Calculated properties

monoclinic sodium yttrium neptunium sulfide Na3YNp2S6 in C2/m, No. 12
functional: r²SCAN
mean Bader charge (Na): 0.87 e
mean Bader charge (Y): 2.02 e
mean Bader charge (Np): 1.88 e
mean Bader charge (S): -1.40 e

Ag2ZrSe3 in P1
functional: r²SCAN
mean Bader charge (Ag): 0.34 e
mean Bader charge (Zr): 2.04 e
mean Bader charge (Se): -0.91 e

monoclinic RbPaOCl4 in C2/m, No. 12
functional: r2SCAN+rVV10
mean Bader charge (Rb): 0.87 e
mean Bader charge (Pa): 2.84 e
mean Bader charge (O): -1.14 e
mean Bader charge (Cl): -0.64 e

triclinic molybdenum rhenium telluride MoRe2Te4 in P1, No. 1
functional: r2SCAN+rVV10
mean Bader charge (Mo): 0.73 e
mean Bader charge (Re): 0.25 e
mean Bader charge (Te): -0.30 e

orthorhombic lanthanum manganese selenide LaMnSe3 in Pnma, No. 62
functional: r²SCAN
mean Bader charge (La): 1.84 e
mean Bader charge (Mn): 1.18 e
mean Bader charge (Se): -1.01 e

Ba2Pt4In3Sb in P-4m2
functional: r²SCAN
mean Bader charge (Ba): 1.33 e
mean Bader charge (Pt): -1.15 e
mean Bader charge (In): 0.57 e
mean Bader charge (Sb): 0.22 e

tetragonal intermetallic VPd9Zn2 in P4/mmm, No. 123
functional: r²SCAN
mean Bader charge (V): 1.32 e
mean Bader charge (Pd): -0.27 e
mean Bader charge (Zn): 0.55 e

monoclinic niobium oxide Nb3O5 in Cc, No. 9
functional: r²SCAN
mean Bader charge (Nb): 2.11 e
mean Bader charge (O): -1.27 e

trigonal intermetallic SrMg2InSn2 in P-3m1, No. 164
functional: r²SCAN
mean Bader charge (Sr): 1.38 e
mean Bader charge (Mg): 1.46 e
mean Bader charge (In): -0.53 e
mean Bader charge (Sn): -1.89 e

tetragonal La5As4Br in I4/m, No. 87
functional: r2SCAN+rVV10
mean Bader charge (La): 1.60 e
mean Bader charge (As): -1.77 e
mean Bader charge (Br): -0.89 e

cubic intermetallic DyTl in Pm-3m, No. 221
functional: r²SCAN
mean Bader charge (Dy): 1.35 e
mean Bader charge (Tl): -1.35 e

tetragonal NbF4 (niobium(IV) fluoride) in I4/mmm, No. 139
functional: r2SCAN+rVV10
mean Bader charge (Nb): 2.76 e
mean Bader charge (F): -0.69 e

Sn3BrCl5 in C2/m
functional: r2SCAN+rVV10
mean Bader charge (Sn): 1.34 e
mean Bader charge (Br): -0.60 e
mean Bader charge (Cl): -0.68 e

tetragonal strontium gallium germanide SrGa3Ge in I4mm, No. 107
functional: r²SCAN
mean Bader charge (Sr): 1.41 e
mean Bader charge (Ga): -0.22 e
mean Bader charge (Ge): -0.76 e

CaLa3Pt3 in R-3
functional: r²SCAN
mean Bader charge (Ca): 1.34 e
mean Bader charge (La): 1.41 e
mean Bader charge (Pt): -1.86 e

Mg3Au4Ga2 in C2/m
functional: r²SCAN
mean Bader charge (Mg): 1.62 e
mean Bader charge (Au): -1.41 e
mean Bader charge (Ga): 0.38 e

monoclinic intermetallic Zr3GaAl3 in C2/m, No. 12
functional: r²SCAN
mean Bader charge (Zr): 1.17 e
mean Bader charge (Ga): -2.00 e
mean Bader charge (Al): -0.47 e

La3MgPt2AuIn2 in Amm2
functional: r²SCAN
mean Bader charge (La): 1.48 e
mean Bader charge (Mg): 1.43 e
mean Bader charge (Pt): -1.91 e
mean Bader charge (Au): -1.86 e
mean Bader charge (In): -0.09 e

YSc5Ga3 in P63/mcm
functional: r²SCAN
mean Bader charge (Y): 1.18 e
mean Bader charge (Sc): 1.24 e
mean Bader charge (Ga): -2.45 e

tetragonal francium ytterbium chloride Fr2YbCl4 in I4/mmm, No. 139
functional: r2SCAN+rVV10
mean Bader charge (Fr): 0.88 e
mean Bader charge (Yb): 1.59 e
mean Bader charge (Cl): -0.84 e

orthorhombic FrSF5 in Pnma, No. 62
functional: r²SCAN
mean Bader charge (Fr): 0.97 e
mean Bader charge (S): 2.38 e
mean Bader charge (F): -0.67 e

orthorhombic lanthanum rhodium sulfide LaRhS3 in Pnma, No. 62
functional: r²SCAN
mean Bader charge (La): 1.91 e
mean Bader charge (Rh): 0.58 e
mean Bader charge (S): -0.83 e

rhombohedral CsK2SbI6 in R3, No. 146
functional: r2SCAN+rVV10
mean Bader charge (Cs): 0.83 e
mean Bader charge (K): 0.83 e
mean Bader charge (Sb): 1.10 e
mean Bader charge (I): -0.60 e

orthorhombic intermetallic La2PtGa3 in Fmmm, No. 69
functional: r²SCAN
mean Bader charge (La): 1.55 e
mean Bader charge (Pt): -1.49 e
mean Bader charge (Ga): -0.54 e